Computed values

[HISS] Ag9Cu(110) slab (No. 12), 11.2 Å film: density of states within about 0.2 eV of the Fermi energy = 0.246 states/eV per atom
[HSE06] ScTi2Zn6(10-10) slab (No. 191), 12.7 Å film: density of states within about 0.2 eV of the Fermi energy = 0.678 states/eV per atom
[GGA-PBEsol] NbRhNi(010) slab (No. 38), 3.6 Å film: density of states within about 0.2 eV of the Fermi energy = 0.908 states/eV per atom
[GGA-PBEsol] Au4Ag7Sb(110) slab (No. 12), 11.2 Å film: density of states within about 0.2 eV of the Fermi energy = 0.275 states/eV per atom
[r²SCAN+SOC] Sc6PtTe2(10-10) slab (No. 189), 6.7 Å film: density of states within about 0.2 eV of the Fermi energy = 1.163 states/eV per atom
[HISS] Fe4Al3, (001) film, about 10 Å thick ({100} on the underlying cubic axes): density of states within about 0.2 eV of the Fermi energy = 0.259 states/eV per atom, degree of spin polarisation around E_F = -27.13 %, largest single-site spin moment (m_max) = 2.915 μB
[HSE06] Y2GaSi2(100) slab (No. 71), 8.0 Å film: density of states within about 0.2 eV of the Fermi energy = 0.367 states/eV per atom
[HSE06] Sc3ZnAl3Si2 (P-62m), (10-10) surface, 5.8 Å film: density of states within about 0.2 eV of the Fermi energy = 0.288 states/eV per atom
[rev-vdW-DF2] hafnium lead carbide MAX phase(11-20) slab, 8.3 Å film: density of states within about 0.2 eV of the Fermi energy = 0.476 states/eV per atom
[r²SCAN] Ni2CuIn2, thin film exposing the (11-20) face, about 8 Å thick (on the ordered crystal's own axes), with Al for the outermost In (remark: doubtful): density of states within about 0.2 eV of the Fermi energy = 0.562 states/eV per atom
[HSE06] Pd2P(010) slab (No. 36), 8.3 Å film (remark: doubtful): density of states within about 0.2 eV of the Fermi energy = 0.298 states/eV per atom
[r²SCAN] Au6CuAl2(001) slab (No. 69), 18.6 Å film: density of states within about 0.2 eV of the Fermi energy = 0.277 states/eV per atom